According to PBEsol, orthorhombic CoFeSi (Pnma, No. 62) has a density of 7.66 g/cm^3.
At the r2SCAN+U+rVV10 level, trigonal Cr2AuSbO4 (P3, No. 143) shows a density of 7.47 g/cm^3, an energy relative to competing phases of 34 meV per atom and a DOS at E_F of 0.04 per eV per atom.
According to r2SCAN, Li12AgTi5Si6O29 (P4mm) has a density of 3.20 g/cm^3, an energy relative to competing phases of 33 meV per atom and a cohesive energy E_c of 5.72 eV atom⁻¹.
According to r2SCAN+U+rVV10, triclinic Zn9CuO10 (P1, No. 1) has a density of 5.78 g/cm^3.